DFT results

r²SCAN run on SrHfP₂ (R3m), (112̄0) surface, d_slab = 11.5 Å finished: E_vac − E_VBM = 3.42 eV